Simulation summary

1. AlC₄Ti₃ in Pm-3m, dilute Co solute: DFT (r2SCAN) (remark: it replaces Al; with a chemical potential of -0.39 eV for the replaced atom) heat of solution from its element 0.35 eV